Simulation summary

Task: estimate the one-shot HSE06 on r2SCAN+rVV10 orbitals and geometries result for a substrate-free Hf0.5Zr0.5O2 film with a thickness of 8 cation layers, cut parallel to the (011) plane of the polar Pca21 crystal (polar axis ∥ c, Hf–Zr alternating planes, +1.5% biaxial strain, 1(OH⁻ on +P face + H⁺ on −P face) per 39 Å²) (remark: not checked against measurements; the bare film is only metastable; sensitive to the arrangement of H).
Answer: change in ionisation energy from the bare film (from the bulk band edge, mean of both faces) 0.22 eV

Q: What does one-shot HSE06 on r2SCAN+rVV10 orbitals and geometries give for a free-standing (010) film of 6 cation layers cut from non-polar orthorhombic (Pbcn) ZrO2 (indexed on a 5.0 × 5.6 × 5.2 Å cell, with 1 H2O taken up on each face per 26 Å² cell) (remark: not checked against measurements; the Pbcn crystal isn't quite a minimum; the bare film is only metastable; it may have no barrier to the lower form; sensitive to the arrangement of H; only metastable)?
A: The change in ionisation energy from the bare film (from the bulk band edge, mean of both faces) is 2.38 eV.

Task: estimate the r2SCAN+rVV10 result for a freestanding HfO2 membrane with (001) faces and 6 cation layers, derived from the antipolar orthorhombic Pbca polymorph (indexing cell 10.0 Å × 5.2 Å × 5.0 Å, HF uptake of 2 per 52 Å² per side) (remark: not checked against measurements; the bare film is only metastable; sensitive to the arrangement of H).
Answer: change in ionisation energy from the bare film (from the bulk band edge, mean of both faces) 0.48 eV

Task: estimate the HSE06 on r2SCAN+rVV10 geometries result for a free-standing (10-10) film of 4 cation layers cut from hexagonal (P-3m1) La2O3 (indexed on a 3.9 × 3.9 × 6.1 Å cell, 2×1 cell, with 2 HF taken up on each face per 48 Å² cell) (remark: not checked against measurements; the bare film is only metastable; sensitive to the arrangement of H).
Answer: change in ionisation energy from the bare film (from the bulk band edge, mean of both faces) 0.45 eV

Q: What does one-shot HSE06 on r2SCAN+rVV10 orbitals and geometries give for a free-standing (110) film of 10 cation layers cut from rock salt (Fm-3m) GaN (2×2 cell, with 3 H2O taken up on each face per 50 Å² cell) (remark: not checked against measurements; the film's outer layers changed phase; the bare film is only metastable; sensitive to the arrangement of H)?
A: The change in ionisation energy from the bare film (from the bulk band edge, mean of both faces) is -1.46 eV.